Simulation summary

Te4V3 in #12 | GGA-PBEsol | avg. 1NN shell distance (V site): 2.673 Å
C5H8Cl8V2O5 in #14 | r2SCAN+D3(BJ) | avg. 1NN shell distance (V site): 2.112 Å